DFT results

When Pt₂SnGeO₂ (Pc) (superlattice, 1/1 stacking) is calculated with DFT-HSE06, the mean distance from Ge to its nearest neighbour is 1.821 Å and the mean distance from Sn to its nearest neighbour is 2.034 Å.

When La2Co2Si3Ge3 (Pmm2) (1 + 1 superlattice) is calculated with DFT-r2SCAN, the mean distance from Ge to its nearest neighbour is 2.322 Å.